Computed values

Ag3GeF7 [R3m]
functional: HSE06
calculated direct gap Eg,dir: 2.737 eV

Na2ZnSiSe4 [I-4], at 2 GPa
functional: PBEsol
calculated direct gap Eg,dir: 2.094 eV

PbCdSnTe3 [P3m1], under biaxial strain of +3.6% in the (0001) plane, other dimensions fixed
functional: HSE06
calculated direct gap Eg,dir: 1.132 eV

XeF4 [I4/m], at 4 GPa
functional: r2SCAN+D3(BJ)
calculated direct gap Eg,dir: 3.647 eV